Simulation summary

1T-tin disulfide, carriers: holes by a thermal average over PBEsol's bands (fitted to HSE06's) => hole transport effective mass m*σ from HSE06 bands 1.053 m_e
HfSnO3 (space group R-3, #148), carriers: holes by a thermal average over PBEsol's bands (fitted to HSE06's) => hole transport effective mass m*σ from HSE06 bands 0.567 m_e
CdBe3Te4 (space group I-42m, #121), carriers: holes by a thermal average over PBEsol's bands (fitted to HSE06's, with spin-orbit coupling) => hole transport effective mass m*σ from HSE06 bands 0.396 m_e
ZrPdSn (space group F-43m) by a thermal average over PBEsol's bands (fitted to HSE06's, with spin-orbit coupling) => hole transport effective mass m*σ from HSE06 bands 0.879 m_e